Simulation summary

Q: What does HSE06 give for LuGaAs2 (P3m1)?
A: The calculated electronic band gap is 0.64 eV.

Task: estimate the r2SCAN result for SrSc2AsS2 (P-3m1).
Answer: B0 79 GPa